First-principles data

compound & case & theory & remark & average back-bond ICOHP to Mo before surface modification (bonds that stay intact, surface Mo that receives 2 added Br) [eV] & average back-bond ICOHP to Mo after surface modification (unbroken bonds, surface Mo with 2 added Br) [eV] \\
\hline
clean Mo(211) surface after uptake of 16.5 Br atoms/nm² & in-plane supercell area: 0.97 nm2 & r2SCAN+rVV10 & a rebuilt layer, which a real surface needn't reach; from a provisional projection; r2SCAN+rVV10's magnetism here may be an artefact & -2.25 & -2.23 \\